Calculated properties

According to a fit to the RPA's screening (on r²SCAN's bands), Al1 Ba2 F7 (P4_2/m) has a range-separation parameter of the model dielectric function of 1.40 Å⁻¹.
According to r2SCAN meta-GGA, Co1 K1 O2 (I-42d) has a site magnetic moment (max.) of 2.54 μB, a saturation magnetization of 0.00 T and a min(E_non-FM) − E_FM of -311 meV per magnetic atom.
According to r2SCAN meta-GGA, Li2 O3 Th1 (C2/c) has a mean atomic volume of 14.2 Å3/atom.
According to r²SCAN+U, Cr1 Mo1 O3 (R-3) has a mean atomic volume of 10.8 Å3/atom.
At the r2SCAN meta-GGA level, MgCu2-type ScNi2 shows a calculated electronic band gap of 0.00 eV.
At the r2SCAN meta-GGA level, Al3 Co4 Ga2 Mn6 (I4/mmm) shows a ρ of 6.91 g cm⁻³, a cohesive energy per atom of 3.91 eV/atom and a DOS at the Fermi level of 0.36 per eV per atom.
According to a learned potential, on a structure that it relaxed and DFT didn't, Mo2Ni3Si Laves phase (partner: Ru(0001)) has a work of adhesion to Ru(0001) from a machine-learning potential (structure relaxed with the potential, not with DFT) of 5.49 J/m2 and a MLIP wetting ratio with Ru(0001) (MLIP-relaxed structure, no DFT relaxation) of 0.84.
At the r2SCAN meta-GGA level, Mn6 Ni1 Sn1 Zn1 (Imm2) shows a magnetic moment of 0.00 μB/atom.